[r2SCAN] Ca6SnGeO2 (space group #51): formation enthalpy = -1.78 eV atom⁻¹
[r2SCAN] (100)-oriented Cd5S2Te3 surface (space group #44), thickness t = 6.6 Å: ionization energy = 5.75 eV
[vdW-DF2] ScNiLiAl (space group #44): calculated E_g = 0.00 eV
[HSE06+D3] RhBr3 (space group #12), isolated sheet, 2L: ionization energy = 7.09 eV
[PBEsol] Mn5Si (space group #189): D(E) averaged from about 0.2 eV below to about 0.2 eV above E_F = 0.905 states/eV per atom, Hill-averaged shear modulus G_H = 89.85 GPa, VRH Young's modulus = 244.6 GPa, C11 = 438.0 GPa, C12 = 286.9 GPa, C13 = 168.6 GPa
[HSE06] CaCr2HfO6 (space group #146), neutral missing chromium atom (VCr) (site 2 of 2), 40-atom simulation cell (remark: doubtful): calculated largest spacing between adjacent energy levels near the Fermi level = 2.651 eV
[r2SCAN] Ca2SnO4 (space group #55), calcium-site zinc (ZnCa), site fraction 1/8 (remark: doubtful: it includes the strain energy of another functional's geometry): ΔE_sub = 4.11 eV
[HSEsol] W2RuNi (space group #123), ruthenium-site copper (CuRu), site fraction 1/8: D(E) averaged from about 0.4 eV below to about 0.4 eV above E_F = 0.433 states/eV per atom
[HSE06] Pd14ZnAs (space group #38), neutral missing palladium atom (VPd) (site 6 of 7), 32-atom simulation cell: D(E) averaged from about 0.4 eV below to about 0.4 eV above E_F = 0.714 states/eV per atom
[HSE06] Cu3SiTe4 (space group I-42m), Co substituting for Cu (site 2 of 2), 1 in 12: total spin moment per cell = 2.179 μB, largest on-site spin moment = 2.466 μB
[LDA] In6GaP7 (space group #1), phosphorus-site selenium (SeP) (site 2 of 4), site fraction 1/14: calculated largest spacing between adjacent energy levels near the Fermi level = 0.224 eV, calculated HOMO-LUMO energy gap ΔE_HL = 0.000 eV
[LDA] Zr6GaBi (space group #200), gallium-site mercury (HgGa), site fraction 1/4: D(E) averaged from about 0.4 eV below to about 0.4 eV above E_F = 1.205 states/eV per atom
[rSCAN] Ni4SnSiO8 (space group #216): magnetic moment = 0.57 μB per atom
[rVV10] Zr3TaSe8 (space group #12), isolated sheet, number of layers: 1: calculated E_g = 0.00 eV
[r2SCAN+rVV10] Ta4NbMo2C7 (space group #8), molybdenum-site tungsten (WMo) (site 1 of 2), site fraction 1/6: D(E) averaged from about 0.4 eV below to about 0.4 eV above E_F = 0.364 states/eV per atom
[r2SCAN] Sr2Pd (space group #140): a-axis length = 7.514 Å, c = 7.153 Å, mass per unit volume = 4.633 g/cm³, avg. NN distance r_NN = 3.261 Å, shortest interatomic distance = 3.261 Å
[PBEsol] PtBiSb (space group P213), (001) surface, 13.2 Å film: D(E) averaged from about 0.2 eV below to about 0.2 eV above E_F = 0.326 states/eV per atom
[r2SCAN] MnNi5Zn6 (space group Immm): bulk elastic modulus = 153 GPa
[HSE06] alpha-P3N5 (space group #15), phosphorus-site arsenic (AsP) (site 2 of 2), 8.33% As doping: a-axis length = 8.166 Å, b lattice parameter = 5.910 Å, c = 9.197 Å, avg. dopant–NN distance (4 neighbors) = 1.753 Å, volumetric strain based on volume per atom = 1.543 %
[HSE06] Cr2GaC MAX phase, gallium-site zirconium (ZrGa), 12.5% Zr doping: D(E) averaged from about 0.4 eV below to about 0.4 eV above E_F = 0.391 states/eV per atom
[LDA] Sn2PtS6 (space group #148), isolated sheet, 2L: CBM depth below vacuum = 4.94 eV
[HSE06] ZrFe3B2 (space group #191) (remark: doubtful: it includes the strain energy of another functional's geometry): formation enthalpy = -0.06 eV atom⁻¹
[HISS] BaMgF4, (010) film, about 7 Å thick: calculated smallest valence-to-conduction band gap at the same k-point = 9.752 eV
[r2SCAN+D3(BJ)] W2Mo3S9Se (space group #8), isolated sheet, 2L (remark: doubtful): CBM depth below vacuum = 4.10 eV